{"formula": "Cd5S2Se2Te", "sg": "Cm", "case": "(010) surface, 6.4 Å film", "xc": "DFT (r2SCAN)", "surface energy [J/m2]": 0.39}
{"formula": "Ba5SnS6", "sg": "C2/m", "case": "(010) surface, 13.3 Å slab", "xc": "hybrid DFT (HSE06)", "surface energy [J/m2]": 0.55}